At the DFT-PBEsol level, tetragonal MgNiN (P4/mmm) (remark: without LO-TO splitting) shows a highest phonon wavenumber at q = 0 (without LO–TO splitting) of 872 cm⁻¹. At the MACE-MPA-0 (machine-learned potential) level, monoclinic Na2Pb2S3 (C2/m) (remark: without LO-TO splitting) shows a highest phonon wavenumber at q = 0 (without LO–TO splitting) of 243 cm⁻¹. At the rVV10 level, rhombohedral VTe2H (R3m) (remark: without LO-TO splitting) shows a highest phonon wavenumber at q = 0 (without LO–TO splitting) of 782 cm⁻¹. At the PET-OMat-S (machine-learned potential) level, tetragonal CaHfIr (P4/nmm) (remark: without LO-TO splitting) shows a highest phonon wavenumber at q = 0 (without LO–TO splitting) of 180 cm⁻¹. At the DFT-PBEsol level, Pd2Zn5 (P4/mbm) (remark: without LO-TO splitting) shows a highest phonon wavenumber at q = 0 (without LO–TO splitting) of 237 cm⁻¹. According to MACE-MPA-0 (machine-learned potential), Mg2Cd2HgS5 (Cm) (remark: without LO-TO splitting) has a highest phonon wavenumber at q = 0 (without LO–TO splitting) of 335 cm⁻¹. At the DFT-PBEsol level, rhombohedral Mg2YPd4Al (R-3m) (remark: without LO-TO splitting) shows a highest phonon wavenumber at q = 0 (without LO–TO splitting) of 321 cm⁻¹. At the MACE-MPA-0 (machine-learned potential) level, cubic PdNiIn2 (Fm-3m) (remark: without LO-TO splitting) shows a highest phonon wavenumber at q = 0 (without LO–TO splitting) of 144 cm⁻¹. At the PET-OMat-S (machine-learned potential) level, Hf3Mn2Ag (P4/mmm) (remark: without LO-TO splitting) shows a highest phonon wavenumber at q = 0 (without LO–TO splitting) of 236 cm⁻¹. According to PET-OMAD-S (machine-learned potential), tetragonal La5Se4S (I4/mmm) (remark: without LO-TO splitting) has a highest phonon wavenumber at q = 0 (without LO–TO splitting) of 245 cm⁻¹. At the DFT-PBEsol level, Au2Ni3Sn2 (R-3m) (remark: without LO-TO splitting) shows a highest phonon wavenumber at q = 0 (without LO–TO splitting) of 239 cm⁻¹. According to DFT-PBEsol, monoclinic CoCu2 (P2/m) (remark: without LO-TO splitting) has a highest phonon wavenumber at q = 0 (without LO–TO splitting) of 278 cm⁻¹. At the PET-OMat-S (machine-learned potential) level, Sr4Mg3Zn2 (C2/m) (remark: without LO-TO splitting) shows a highest phonon wavenumber at q = 0 (without LO–TO splitting) of 211 cm⁻¹. According to PET-OMAD-S (machine-learned potential), rhombohedral Au3ZnSn3 (R-3) (remark: without LO-TO splitting) has a highest phonon wavenumber at q = 0 (without LO–TO splitting) of 156 cm⁻¹. According to MACE-MPA-0 (machine-learned potential), SrNi4In2 (I4/mcm) (remark: without LO-TO splitting) has a highest phonon wavenumber at q = 0 (without LO–TO splitting) of 231 cm⁻¹. At the EAM (force field) level, tetragonal Ti5Mo3 (P4/mmm) (remark: without LO-TO splitting) shows a highest phonon wavenumber at q = 0 (without LO–TO splitting) of 271 cm⁻¹. According to DFT-PBEsol, tetragonal YNi2Cu4 (I4/mmm) (remark: without LO-TO splitting) has a highest phonon wavenumber at q = 0 (without LO–TO splitting) of 293 cm⁻¹. According to DFT-PBEsol, cubic LiTaIrAl (F-43m) (remark: without LO-TO splitting) has a highest phonon wavenumber at q = 0 (without LO–TO splitting) of 457 cm⁻¹. At the SevenNet-0 (machine-learned potential) level, cubic BaAgSn (P213) (remark: without LO-TO splitting) shows a highest phonon wavenumber at q = 0 (without LO–TO splitting) of 156 cm⁻¹. According to DFT-PBEsol, trigonal HgZn2Se2Te (P3m1) (remark: without LO-TO splitting) has a highest phonon wavenumber at q = 0 (without LO–TO splitting) of 222 cm⁻¹. According to DFT-PBEsol, tetragonal RuRh3 (I4/mmm) (remark: without LO-TO splitting) has a highest phonon wavenumber at q = 0 (without LO–TO splitting) of 230 cm⁻¹. At the DFT-PBEsol level, trigonal Hf2CuZn6 (P-3m1) (remark: without LO-TO splitting) shows a highest phonon wavenumber at q = 0 (without LO–TO splitting) of 278 cm⁻¹. According to DFT (LDA), monoclinic ScBiSb2Se6 (Cm) (remark: without LO-TO splitting) has a highest phonon wavenumber at q = 0 (without LO–TO splitting) of 244 cm⁻¹. According to MACE-MPA-0 (machine-learned potential), monoclinic Pd8Au3 (C2/m) (remark: without LO-TO splitting) has a highest phonon wavenumber at q = 0 (without LO–TO splitting) of 174 cm⁻¹. At the SevenNet-l3i5 (machine-learned potential) level, tetragonal Sc2NbZn (P4/mmm) (remark: without LO-TO splitting) shows a highest phonon wavenumber at q = 0 (without LO–TO splitting) of 235 cm⁻¹. At the DFT-PBEsol level, tetragonal Zr8Bi (I4/mmm) (remark: without LO-TO splitting) shows a highest phonon wavenumber at q = 0 (without LO–TO splitting) of 181 cm⁻¹. At the PET-MAD-S 1.6 (machine-learned potential) level, monoclinic Al3B2P4As (Cm) (remark: without LO-TO splitting) shows a highest phonon wavenumber at q = 0 (without LO–TO splitting) of 679 cm⁻¹. According to PET-MAD-S 1.6 (machine-learned potential), InGaF6 (R-3) (remark: without LO-TO splitting) has a highest phonon wavenumber at q = 0 (without LO–TO splitting) of 618 cm⁻¹. According to MACE-MPA-0 (machine-learned potential), trigonal MgSc2Pd3 (P-3m1) (remark: without LO-TO splitting) has a highest phonon wavenumber at q = 0 (without LO–TO splitting) of 235 cm⁻¹. According to PET-OMat-S (machine-learned potential), rhombohedral RhNiSi4 (R-3m) (remark: without LO-TO splitting) has a highest phonon wavenumber at q = 0 (without LO–TO splitting) of 373 cm⁻¹. According to DFT-PBEsol, tetragonal Mo4Rh5Zn (P4/mmm) (remark: without LO-TO splitting) has a highest phonon wavenumber at q = 0 (without LO–TO splitting) of 258 cm⁻¹. At the SevenNet-0 (machine-learned potential) level, Co2NiGa3 (P-3m1) (remark: without LO-TO splitting) shows a highest phonon wavenumber at q = 0 (without LO–TO splitting) of 231 cm⁻¹.